[HISS] orthorhombic Al2 As4 In3 Sb1 in Imm2, no. 44, (010) slab, thickness t = 8.5 Å (remark: doubtful: it includes the strain energy of another functional's geometry): surface energy γ = 0.66 J m⁻²
[MACE-MPA-0 (machine-learned potential)] Ba3Ag2Sn2 in C2/m, (010) surface, 4.9 Å film: surface energy γ = 0.47 J m⁻²
[PET-MAD-S 1.6 (machine-learned potential)] monoclinic S1 Sc1 Se1 in C2/m, no. 12, (001) slab, thickness t = 15.1 Å: surface energy γ = 0.39 J m⁻²
[MACE-MPA-0 (machine-learned potential)] orthorhombic Ge1 Hf1 in Cmcm, no. 63, (010) slab, thickness t = 10.0 Å: surface energy γ = 1.41 J m⁻²
[PET-MAD-S 1.6 (machine-learned potential)] BaAg2Sn2 in I4/mmm, (100) surface, 7.2 Å film: surface energy γ = 0.76 J m⁻²
[vdW-DF2] tetragonal Cu1 Ni2 in I41/amd, no. 141, (101) slab, thickness t = 10.3 Å (remark: doubtful: it includes the strain energy of another functional's geometry): surface energy γ = 1.81 J m⁻²
[r2SCAN] orthorhombic Ag1 Cu1 La2 in Pmn21, no. 31, (010) slab, thickness t = 7.5 Å: surface energy γ = 0.96 J m⁻²
[HSE12s+SOC] PtGaGe in F-43m, (110) surface, 8.4 Å film (remark: doubtful: it includes the strain energy of another functional's geometry): surface energy γ = 1.17 J m⁻²
[mBEEF] orthorhombic Al1 Pt4 Sc2 Si1 in Amm2, no. 38, (010) slab, thickness t = 8.8 Å (remark: doubtful: it includes the strain energy of another functional's geometry): surface energy γ = 1.89 J m⁻²
[vdW-DF3-opt2] CaGeO3 perovskite in Pnma, no. 62, (100) slab, thickness t = 5.3 Å (remark: doubtful: it includes the strain energy of another functional's geometry): surface energy γ = 1.09 J m⁻²
[PET-OMat-S (machine-learned potential)] rhombohedral C1 Ge1 Si3 in R-3m, no. 166, (11-20) slab, thickness t = 7.2 Å: surface energy γ = 1.04 J m⁻²
[r2SCAN] tetragonal As1 Cd1 K1 in P4/nmm, no. 129, (100) slab, thickness t = 9.0 Å: surface energy γ = 0.45 J m⁻²
[HSEsol] orthorhombic Ru1 Ti3 in Immm, no. 71, (010) slab, thickness t = 4.4 Å (remark: doubtful: it includes the strain energy of another functional's geometry): surface energy γ = 2.37 J m⁻²
[HSE06] Sc3BC3 in P4/mmm, (110) surface, 11.7 Å film (remark: doubtful: it includes the strain energy of another functional's geometry): surface energy γ = 1.20 J m⁻²
[PBEsol] Hf5In3 in P4/mmm, (110) surface, 10.9 Å film: surface energy γ = 1.66 J m⁻²
[HSE06] monoclinic Mo8 Ta2 W1 in C2/m, no. 12, (001) slab, thickness t = 6.8 Å (remark: doubtful: it includes the strain energy of another functional's geometry): surface energy γ = 3.65 J m⁻²
[PBEsol] monoclinic Cs2 Sb1 Tl1 in P21/m, no. 11, (010) slab, thickness t = 7.1 Å: surface energy γ = 0.25 J m⁻²
[LDA] CaZnIn4 in Cmcm, (110) surface, 8.6 Å film (remark: doubtful: it includes the strain energy of another functional's geometry): surface energy γ = 0.84 J m⁻²
[PBEsol] orthorhombic Co1 Mo1 Ni2 in Cmcm, no. 63, (001) slab, thickness t = 8.3 Å: surface energy γ = 2.60 J m⁻²
[r2SCAN] tetragonal Ru4 Sc1 Zr5 in P4/mmm, no. 123, (101) slab, thickness t = 12.7 Å: surface energy γ = 2.22 J m⁻²
[r2SCAN] tetragonal Au3 Bi1 Mg2 in P4/mmm, no. 123, (110) slab, thickness t = 4.7 Å: surface energy γ = 0.66 J m⁻²
[PBEsol] orthorhombic La1 Mn2 N1 Si1 in Cmcm, no. 63, (100) slab, thickness t = 7.6 Å (remark: not the ground state): surface energy γ = 1.96 J m⁻²
[r²SCAN+rVV10] monoclinic Cu1 Ni1 Zr2 in P21/m, no. 11, (010) slab, thickness t = 8.3 Å: surface energy γ = 2.21 J m⁻²
[r2SCAN] tetragonal Ir2 Si2 U1 in P4/nmm, no. 129, (100) slab, thickness t = 8.1 Å (remark: not the ground state; doubtful): surface energy γ = 1.83 J m⁻²
[HSE06] cubic In1 Pt1 Sr1 in P213, no. 198, (001) slab, thickness t = 10.5 Å (remark: doubtful: it includes the strain energy of another functional's geometry): surface energy γ = 0.75 J m⁻²
[HSE06] hexagonal In2 La3 Mg3 Pd1 in P-62m, no. 189, (10-10) slab, thickness t = 6.6 Å (remark: doubtful: it includes the strain energy of another functional's geometry): surface energy γ = 1.02 J m⁻²
[PBEsol] CdZn4O5 in I-4, (100) surface, 3.7 Å film: surface energy γ = 1.68 J m⁻²
[AM05] tetragonal Ga2 S4 Sb1 in I4/m, no. 87, (100) slab, thickness t = 14.4 Å (remark: doubtful: it includes the strain energy of another functional's geometry): surface energy γ = 0.18 J m⁻²
[PBEsol] trigonal Au2 Ga2 La1 Zn1 in P-3m1, no. 164, (11-20) slab, thickness t = 8.7 Å: surface energy γ = 1.08 J m⁻²
[r2SCAN] Pd2CuSn4 in R-3m, (10-11) surface, 11.0 Å film: surface energy γ = 0.70 J m⁻²
[r2SCAN] triclinic Au7 Pd4 in P-1, no. 2, (100) slab, thickness t = 9.6 Å: surface energy γ = 1.45 J m⁻²
[r²SCAN+D3(BJ)-ATM] hexagonal Cu1 Pt2 in P63/mmc, no. 194, (0001) slab, thickness t = 19.7 Å: surface energy γ = 1.34 J m⁻²